At the r²SCAN level, Hf2AlSn (P21/m, no. 11) shows a CIELAB lightness L* of 75, an a* of 1, a b* value of 3 and a C* value in CIELAB color space of 3.

According to r²SCAN, Rh3Si7 (Im-3m) has a CIELAB lightness L* of 76, an a* of -1, a b* value of -2 and a C* value in CIELAB color space of 2.